First-principles data

BrCuINa(11-20) surface (P3m1), 4.3 Å thick film / HISS / electron affinity (EA) 2.1 eV
GaN4Sc3(010) surface (C2/m), 4.7 Å thick film / HSE06 / theoretical minimum direct energy gap 1.478 eV
AgCu3Mo2Pd10 (Amm2) / HSE06 (remark: doubtful: it includes the strain energy of another functional's geometry) / alloy formation enthalpy from the I4/mmm parent compounds MoPd5Ag2 and MoPd5Cu2 13.41 meV atom⁻¹
YNbN2O (Pmc21) / MACE-MPA-0 (machine-learned potential) / volume per atom 13 Å^3/atom
Y2V2O7 (C2/m), (110) surface, 5.3 Å film / r2SCAN / largest single-site spin moment (m_max) 0.803 Bohr magnetons
BaPt2Zn2(100) surface (I4/mmm), 4.3 Å thick film / r2SCAN / E_vac − EF 3.4 eV
CdMgTe2 (P1), Ag at the Cd position (site 1 of 2), 1 out of 8 / r2SCAN+D3(BJ) / theoretical widest band gap in the vicinity of the Fermi level 1.944 eV / theoretical energy gap between occupied and unoccupied states 0.000 eV
Ga8S7Se (Cm) / PET-OMat-S+D3(BJ) (machine-learned potential) / volume per atom 22 Å^3/atom